Computed values

r2SCAN+rVV10 predicts that C10H8AgN3O2 (P2/c, monoclinic) has a number of 2p electrons per nitrogen atom in filled states of 3.0, a mean energy of the filled nitrogen 2p states measured from the valence band edge of -6.00 eV, a number of 1s electrons per hydrogen atom in filled states of 0.6 and a mean energy of the filled hydrogen 1s states measured from the valence band edge of -7.30 eV.

r2SCAN+rVV10 gives TaFr2At6 (I4/mmm, tetragonal) an atomic volume of 46 A^3/atom.

r²SCAN predicts that MnCr8 (I4/mmm, tetragonal) has a DOS at EF of 0.37 per eV per atom.

GW (G0W0@r2SCAN) gives orthorhombic InAgS2 a QP renormalization factor Z_VBM of 0.75 and a Z_CBM of 0.79.

HSE predicts that Rh2Cm5O12 (C2/m, monoclinic) has a computed direct gap Eg^dir of 0.26 eV.

r2SCAN+rVV10 predicts that TaBS (R-3m, rhombohedral) (remark: metallic, and in good metals electrons carry most of the heat) has a B/G of 1.57, a compressional wave velocity of 4.21 km s⁻¹, a transverse sound velocity of 2.47 km s⁻¹, a mean sound velocity vm of 2.74 km s⁻¹, a Debye characteristic temperature of 339 K and a minimum lattice thermal conductivity of 0.88 W/(m·K).

r²SCAN predicts that Ca8In (I4/mmm) has an elastic constant C11 of 43.1 GPa, an elastic constant C12 of 4.3 GPa, an elastic constant C13 of 15.4 GPa, an elastic constant C33 of 29.9 GPa, an elastic constant C44 of 21.6 GPa and an elastic constant C66 of 4.9 GPa.

r2SCAN+rVV10 gives Sn2Fr3Br9 (P-3m1, trigonal) an average Bader volume of Fr of 42.5 Å³, an average Bader volume of Sn of 17.9 Å³ and an average Bader volume of Br of 37.9 Å³.

r²SCAN predicts that MgYB5O10 (P21/c, monoclinic) has an E_form of -2.9 eV per atom.

r²SCAN predicts that YScCu2 (P4/mmm) has an unscreened intraband plasma energy of 4.84 eV, a minimum unscreened plasma energy over polarizations of 4.04 eV, a lowest plasmon energy ħω_pl of 12.45 eV, a localised surface plasmon Q factor (−ε1/ε2) for 633 nm light of 0.19, a solar absorptance of an opaque sample of 39 % and a T_lum (film thickness 10 nm) of 45 %.

r²SCAN gives PdTbGe (Imm2, orthorhombic) a number of 4p electrons per germanium atom in filled states of 3.0 and an EF-referenced center of mass of the occupied Ge 4p partial DOS of -2.82 eV.

r²SCAN predicts that Mn2Ge (I4/mmm, tetragonal) has a DOS at EF of 0.51 per eV per atom.